Task: estimate the r2SCAN on r2SCAN+rVV10 geometries result for a surface Mo atom (bonded to 10 Mo, and to N and Si of the adsorbate; 0.2 Å above the adsorbate-free surface's top heavy atom; one of 2 alike) beside reacted SiH2(NHtBu)2 (split into C8H21N2Si (on Mo) and H (on Mo)) on Mo(110) (clean surface) (coverage 0.65 per nm²) (remark: other products may be lower).
Answer: ground-state partial charge on Mo from Bader analysis 0.21 e and final-state Bader charge of Mo, including the core-hole charge -0.23 e